[DD-PBE0 on HSE06 geometries] C [Fd-3m], Li on C's site, charge -2, spin 1/2, about C3v symmetry, nucleus: Li with 7 C at 1.70 to 2.40 Å, part of the defect, 1.86 Å from the atom with the most spin: isotropic ⁷Li hyperfine coupling a = 19.7 MHz, axial ⁷Li hyperfine coupling b (A∥ = a + 2b) = 5.95 MHz, quadrupole coupling eQVzz/h of ⁷Li = -0.61 MHz, net spin on the atom (in its Voronoi cell) = 0.084 electrons
[r2SCAN on HSE06 geometries] wurtzite AlN [#186], substitutional Li impurity at the Al site paired with a substitutional Li impurity at the Al site, charge -1, spin 1/2, about C1 symmetry, nucleus: Li with 4 N at 1.88 to 2.03 Å, part of the defect, 1.95 Å from the atom with the most spin (remark: the ground state is unsure): isotropic ⁷Li hyperfine coupling a = -6.43 MHz, axial ⁷Li hyperfine coupling b (A∥ = a + 2b) = -2.42 MHz, quadrupole coupling eQVzz/h of ⁷Li = 0.39 MHz, net spin on the atom (in its Voronoi cell) = 0.043 electrons
[PBEsol on HSE06 geometries] monoclinic HfO2 [P21/c], Lu on Hf's site next to interstitial Li, charge +1, spin 1/2, about C1 symmetry, nucleus: Li with 5 O at 1.80 to 2.31 Å, 2 Hf at 2.48 to 2.75 Å and 1 Lu at 2.60 Å, part of the defect, 3.43 Å from the atom with the most spin: isotropic ⁷Li hyperfine coupling a = -0.57 MHz, axial ⁷Li hyperfine coupling b (A∥ = a + 2b) = 0.38 MHz, quadrupole coupling eQVzz/h of ⁷Li = 0.27 MHz, net spin on the atom (in its Voronoi cell) = 0.000 electrons
[HSE06 hybrid DFT] wurtzite GaN [#186], Li interstitial paired with a substitutional Ca impurity at the Ga site, charge +1, spin 1/2, about Cs symmetry, nucleus: Li with 3 N at 1.95 to 2.01 Å, 5 Ga at 2.34 to 2.47 Å and 1 Ca at 2.47 Å, part of the defect, 4.57 Å from the atom with the most spin: isotropic ⁷Li hyperfine coupling a = -0.54 MHz, axial ⁷Li hyperfine coupling b (A∥ = a + 2b) = 0.34 MHz, quadrupole coupling eQVzz/h of ⁷Li = -0.17 MHz, net spin on the atom (in its Voronoi cell) = -0.001 electrons